Simulation summary

| Crystal | Method | Remark | Log10 of the rate per molecule in s⁻¹ under 100 Pa of the co-reactant (200 °C) | Log10 of the rate per molecule in s⁻¹ under 100 Pa of the co-reactant (300 °C) | Log10 of the rate per molecule in s⁻¹ under 100 Pa of the co-reactant (400 °C) |
|---|---|---|---|---|---|
| the gas-phase reaction Ir(C5Me5)(CO)2 + NH3 → Ir(NH2)(CO)2 + C5Me5H | transition-state theory on CCSD(T)//PBE0-D3(BJ) | not checked against measurements; the saddle lies below the separated products; the barrier from the reactants' complex may be much higher | -13.7 | -11.0 | -9.1 |